Simulation summary

According to transition-state theory on r²SCAN+rVV10, the reaction CoCp2 → C10H9Co* + H* (by C-H scission; CoCp2 = bis(cyclopentadienyl)cobalt) at a full inhibitor layer of bis(dimethylamino)dimethylsilane (bound by SiMe2(NMe2)2 → SiC6H17N2* + ½ H2; 0.7 per nm²) on bare Co(0001) (1.47 nm² cell, gas at 10 Pa) (remark: not checked against measurements; its electronic state is in doubt; with estimated vibrations) has an Arrhenius activation energy E<sub>a</sub> with the adsorbed state as initial state, T = 250 °C of 0.02 eV, a log10 of the pre-exponential factor for the reaction from the adsorbed state in s⁻¹ at 250 °C of 11.2, a base-10 logarithm of the unimolecular rate constant from the adsorbed state in s⁻¹ at 250 °C of 11.0, a base-10 logarithm of the reverse rate coefficient in s⁻¹ at 250 °C of 4.1 and a log10 of the reactive uptake coefficient at 250 °C of 0.0.
At the transition-state theory on rev-vdW-DF2//r²SCAN+rVV10 level, the reaction Et2S → C4H9S* + H* (by C-H scission; Et2S = diethyl sulfide) on Ru (0001), bare (1.01 nm² cell, gas at 10 Pa) (remark: this method missed its lab check on sticking probabilities) shows an Arrhenius activation energy E<sub>a</sub> with the adsorbed state as initial state, T = 250 °C of 0.40 eV, a base-10 logarithm of the unimolecular rate constant from the adsorbed state in s⁻¹ at 250 °C of 9.1, a base-10 logarithm of the reverse rate coefficient in s⁻¹ at 250 °C of 5.4 and a log10 of the reactive uptake coefficient at 250 °C of 0.0.
According to transition-state theory on ωB97M-V//r²SCAN+rVV10, the reaction C2H5O* + H2 → EtOH + H* at a full inhibitor layer of ethanol (bound by EtOH + OH* → C2H5O* + H2O; 4.1 per nm²) on a-TiO<sub>2</sub> with an OH site density of 4.1 sites/nm² (1.46 nm² cell, gas at 10 Pa) (remark: r2SCAN+rVV10 missed its lab check on layers' densities and losses; one patch of a glass that a learned potential made) has an Arrhenius activation energy E<sub>a</sub> with the adsorbed state as initial state, T = 250 °C of 1.45 eV, a base-10 logarithm of the unimolecular rate constant from the adsorbed state in s⁻¹ at 250 °C of -4.0, a base-10 logarithm of the reverse rate coefficient in s⁻¹ at 250 °C of 9.5 and a log10 of the reactive uptake coefficient at 250 °C of -16.5.
At the transition-state theory on optB88-vdW//r²SCAN+rVV10 level, the reaction MoOCl3* + H2 → MoHOCl2* + HCl on methylated a-SiO<sub>2</sub> (SiOCH model, 2.8 Si-CH<sub>3</sub>/nm², 1.4 OH/nm²) after the reaction O-H* + MoOCl<sub>4</sub> → O-MoOCl<sub>3</sub>* + HCl (1.45 nm² cell, gas at 10 Pa) (remark: not checked against measurements; one patch of a glass that a learned potential made; the reference surface relaxed to a lower form; the slab may have a lower form) shows an Arrhenius activation energy E<sub>a</sub> with the adsorbed state as initial state, T = 250 °C of 1.26 eV, a base-10 logarithm of the unimolecular rate constant from the adsorbed state in s⁻¹ at 250 °C of -2.3, a base-10 logarithm of the reverse rate coefficient in s⁻¹ at 250 °C of 6.9, an E<sub>a</sub> for desorption of the gaseous product (Arrhenius, 250 °C) of 0.16 eV, a decadic logarithm of the rate constant for release of the gaseous product from the surface in s⁻¹ at 250 °C of 12.7 and a log10 of the reactive uptake coefficient at 250 °C of -14.5.
At the transition-state theory on ωB97M-V//r²SCAN+rVV10 level, the reaction [C6H5S]* + Mo(CO)6 → [C6H5S]Mo(CO)5* + CO at a full inhibitor layer of benzenethiol (bound by PhSH + OH* → C6H5S* + H2O; 2.7 per nm²) on a-Al<sub>2</sub>O<sub>3</sub> with an OH site density of 7.2 sites/nm² (1.11 nm² cell, gas at 10 Pa) (remark: not checked against measurements; from a constrained structure, not a true saddle; one patch of a glass that a learned potential made; the slab has a lower form; with estimated vibrations) shows an Arrhenius activation energy E<sub>a</sub> with the adsorbed state as initial state, T = 250 °C of 1.48 eV, a base-10 logarithm of the unimolecular rate constant from the adsorbed state in s⁻¹ at 250 °C of -2.0, a base-10 logarithm of the reverse rate coefficient in s⁻¹ at 250 °C of 3.6 and a log10 of the reactive uptake coefficient at 250 °C of -10.8.
According to transition-state theory on rev-vdW-DF2//r²SCAN+rVV10, the reaction Si-H* + MoCl5 → Si-MoCl4* + HCl on silicon (100) surface, 2×1 dimer reconstruction, with one hydrogen atom on each dimer atom (1.18 nm² cell, gas at 10 Pa) (remark: this method missed its lab check on sticking probabilities; with estimated vibrations) has an Arrhenius activation energy E<sub>a</sub> with the adsorbed state as initial state, T = 250 °C of 0.69 eV, a base-10 logarithm of the unimolecular rate constant from the adsorbed state in s⁻¹ at 250 °C of 5.7, a base-10 logarithm of the reverse rate coefficient in s⁻¹ at 250 °C of 8.5 and a log10 of the reactive uptake coefficient at 250 °C of -4.9.
According to transition-state theory on HSE06-D3(BJ)//r²SCAN+rVV10, the reaction Ru(EtCp)* + H2 → RuH* + EtCpH on hydroxylated monoclinic ZrO2(-111), with 4.5 bridging OH per nm², carrying the product of O-H* + Ru(EtCp)2 → O-Ru(EtCp)* + EtCpH (1.33 nm² cell, gas at 10 Pa) (remark: not checked against measurements; a lower path may exist; the precursor's own reaction is doubtful) has an Arrhenius activation energy E<sub>a</sub> with the adsorbed state as initial state, T = 250 °C of 1.39 eV, a base-10 logarithm of the unimolecular rate constant from the adsorbed state in s⁻¹ at 250 °C of -0.5, a base-10 logarithm of the reverse rate coefficient in s⁻¹ at 250 °C of 0.8 and a log10 of the forward rate per site in s⁻¹ at 250 °C, ignoring the reverse reaction of -9.6.
According to transition-state theory on rev-vdW-DF2//r²SCAN+rVV10, the reaction N-H* + SiH3(nBu) → N-SiH2(nBu)* + H2 (SiH3(nBu) = butylsilane) on amorphous Si<sub>3</sub>N<sub>4</sub> with surface densities of 4.3 NH<sub>2</sub> and 4.3 NH per nm² (1.16 nm² cell, gas at 10 Pa) (remark: this method missed its lab check on sticking probabilities; its edge-sharing tetrahedra may be unusually reactive; one patch of a glass that a learned potential made; the slab has a lower form) has an Arrhenius activation energy E<sub>a</sub> with the adsorbed state as initial state, T = 250 °C of 1.38 eV, a base-10 logarithm of the unimolecular rate constant from the adsorbed state in s⁻¹ at 250 °C of -1.7, a base-10 logarithm of the reverse rate coefficient in s⁻¹ at 250 °C of -7.1 and a log10 of the reactive uptake coefficient at 250 °C of -14.3.
According to transition-state theory on HSE06-D3(BJ)//r²SCAN+rVV10, the reaction Ru(tmm)(CO)3 → Ru(tmm)(CO)2* + CO (Ru(tmm)(CO)3 = tricarbonyl(trimethylenemethane)ruthenium) at a full inhibitor layer of 3-hexyne (bound by hexyne + H* → C6H11*; 2.5 per nm²), less one molecule per cell, on a-HfO<sub>2</sub> with an OH site density of 6.7 sites/nm² (1.19 nm² cell, gas at 10 Pa) (remark: not checked against measurements; one patch of a glass that a learned potential made; with estimated vibrations) has an Arrhenius activation energy E<sub>a</sub> with the adsorbed state as initial state, T = 250 °C of 2.06 eV, a base-10 logarithm of the unimolecular rate constant from the adsorbed state in s⁻¹ at 250 °C of -6.6, a base-10 logarithm of the reverse rate coefficient in s⁻¹ at 250 °C of 11.7 and a log10 of the reactive uptake coefficient at 250 °C of -16.6.
At the transition-state theory on optB88-vdW//r²SCAN+rVV10 level, the reaction MoCl5 → MoCl5* (between the inhibitors) at a full inhibitor layer of ethanol (bound by EtOH → C2H5O* + ½ H2; 6.7 per nm²), less one molecule per cell, on W (110), bare (1.48 nm² cell, gas at 10 Pa) (remark: not checked against measurements; each molecule is taken to wait as the bound ion; from a constrained structure, not a true saddle; the adsorbed precursor is ionized, so this holds only at about one per cell; the inhibitors move aside, over an unknown barrier; the reference layer relaxed to a lower form; the top may be a constrained point on the way into the layer; with estimated vibrations) shows an Arrhenius activation energy E<sub>a</sub> with the adsorbed state as initial state, T = 400 °C of 0.87 eV and a base-10 logarithm of the unimolecular rate constant from the adsorbed state in s⁻¹ at 400 °C of 5.7.
According to transition-state theory on r²SCAN+rVV10, the reaction [C6H6N]* + SiH2I2 → I* + [C6H6N]SiH2I at a full inhibitor layer of aniline (bound by aniline → C6H6N* + ½ H2; 5.4 per nm²), less one molecule per cell, on Cu (111), bare (1.48 nm² cell, gas at 10 Pa) (remark: not checked against measurements; from a constrained structure, not a true saddle; the top may be a constrained point on the way into the layer; with estimated vibrations) has an Arrhenius activation energy E<sub>a</sub> with the adsorbed state as initial state, T = 400 °C of 0.82 eV, a log10 of the pre-exponential factor for the reaction from the adsorbed state in s⁻¹ at 400 °C of 14.2, a base-10 logarithm of the unimolecular rate constant from the adsorbed state in s⁻¹ at 400 °C of 8.0, a base-10 logarithm of the reverse rate coefficient in s⁻¹ at 400 °C of -6.2 and a log10 of the reactive uptake coefficient at 400 °C of -7.2.
At the transition-state theory on optB88-vdW//r²SCAN+rVV10 level, the reaction O-H* + Ru(tmm)(CO)3 → O-Ru(CO)3(tmm·H)* (Ru(tmm)(CO)3 = tricarbonyl(trimethylenemethane)ruthenium) at a full inhibitor layer of acetic acid (bound by AcOH + OH* → C2H3O2* + H2O; 3.9 per nm²), less one molecule per cell, on amorphous Ta2O5 with 4.7 OH per nm² (1.27 nm² cell, gas at 10 Pa) (remark: not checked against measurements; one patch of a glass that a learned potential made; the slab has a lower form; with estimated vibrations) shows an Arrhenius activation energy E<sub>a</sub> with the adsorbed state as initial state, T = 250 °C of 0.98 eV, a base-10 logarithm of the unimolecular rate constant from the adsorbed state in s⁻¹ at 250 °C of 3.2, a base-10 logarithm of the reverse rate coefficient in s⁻¹ at 250 °C of 7.3 and a log10 of the forward rate per site in s⁻¹ at 250 °C, ignoring the reverse reaction of 2.0.
At the transition-state theory on rev-vdW-DF2//r²SCAN+rVV10 level, the reaction Ru(tmm)(CO)3 → Ru(tmm)(CO)2* + CO* (Ru(tmm)(CO)3 = tricarbonyl(trimethylenemethane)ruthenium) at a full inhibitor layer of (dimethylamino)trimethylsilane (bound by SiMe3(NMe2) → SiC5H14N* + ½ H2; 1.8 per nm²) on Pt (111), bare (1.67 nm² cell, gas at 10 Pa) (remark: not checked against measurements; from a constrained structure, not a true saddle; the inhibitors move aside, over an unknown barrier; the top may be a constrained point on the way into the layer; with estimated vibrations) shows an Arrhenius activation energy E<sub>a</sub> with the adsorbed state as initial state, T = 250 °C of 1.09 eV, a base-10 logarithm of the unimolecular rate constant from the adsorbed state in s⁻¹ at 250 °C of 1.6, a base-10 logarithm of the reverse rate coefficient in s⁻¹ at 250 °C of -9.3 and a log10 of the reactive uptake coefficient at 250 °C of -12.9.
At the transition-state theory on optB88-vdW//r²SCAN+rVV10 level, the reaction Ru(EtCp)2 → C14H17Ru* + H* (by C-H scission, and then H2O leaves to the gas; Ru(EtCp)2 = bis(ethylcyclopentadienyl)ruthenium) at a full inhibitor layer of acetic acid (bound by AcOH + OH* → C2H3O2* + H2O; 5.6 per nm²), less one molecule per cell, on Cu<sub>2</sub>O(100) surface bearing 5.6 bridging OH groups per nm², representing the native oxide of copper (1.43 nm² cell, gas at 10 Pa) (remark: not checked against measurements; with estimated vibrations) shows an Arrhenius activation energy E<sub>a</sub> with the adsorbed state as initial state, T = 250 °C of 1.85 eV, a base-10 logarithm of the unimolecular rate constant from the adsorbed state in s⁻¹ at 250 °C of -5.0, a base-10 logarithm of the reverse rate coefficient in s⁻¹ at 250 °C of 7.7, an E<sub>a</sub> for desorption of the gaseous product (Arrhenius, 250 °C) of 0.91 eV, a decadic logarithm of the rate constant for release of the gaseous product from the surface in s⁻¹ at 250 °C of 7.7 and a log10 of the reactive uptake coefficient at 250 °C of -15.6.
At the transition-state theory on r²SCAN+rVV10 level, the reaction Ru(tmm)(CO)3 → Ru(tmm)(CO)2* + CO* (Ru(tmm)(CO)3 = tricarbonyl(trimethylenemethane)ruthenium) at a full inhibitor layer of acetic acid (bound by AcOH → C2H3O2* + ½ H2; 5.6 per nm²) on clean TiN(100) (1.78 nm² cell, gas at 10 Pa) (remark: not checked against measurements; from a constrained structure, not a true saddle; its electronic state is in doubt; with estimated vibrations) shows an Arrhenius activation energy E<sub>a</sub> with the adsorbed state as initial state, T = 250 °C of 3.24 eV, a log10 of the pre-exponential factor for the reaction from the adsorbed state in s⁻¹ at 250 °C of 11.3, a base-10 logarithm of the unimolecular rate constant from the adsorbed state in s⁻¹ at 250 °C of -19.9 and a log10 of the reactive uptake coefficient at 250 °C of -33.9.
At the transition-state theory on rev-vdW-DF2//r²SCAN+rVV10 level, the reaction N-H* + MoCp2H2 → N-MoH2(C5H5)* + CpH (MoCp2H2 = bis(cyclopentadienyl)dihydridomolybdenum) on AlN(0001), with NH2 on three in four of the top Al atoms and NH3 on the rest (1.00 nm² cell, gas at 10 Pa) (remark: this method missed its lab check on sticking probabilities; the polar slab has an unscreened field) shows an Arrhenius activation energy E<sub>a</sub> with the adsorbed state as initial state, T = 250 °C of 3.04 eV, a base-10 logarithm of the unimolecular rate constant from the adsorbed state in s⁻¹ at 250 °C of -16.7 and a log10 of the reactive uptake coefficient at 250 °C of -28.9.